We ran HSE06 on Cd3STe2 (Imm2, no. 44) and found that its theoretical lowest direct band-gap energy E_dir is 1.139 eV.